Computed values

Formula & Space group & System & Method & Distance between Hf and its nearest neighbor P in the +1 charge state [angstrom] & Distance of the Hf atom from the lattice site, charge +1 [angstrom] & Distance between Hf and its nearest neighbor P in the 0 charge state [angstrom] & Distance of the Hf atom from the lattice site, charge 0 [angstrom] \\
\hline
GaAl3P4 & P-43m & Hf on Al's site, an ordered alloy & DD-RSH-CAM & 2.51 & 0.02 & 2.51 & 0.01 \\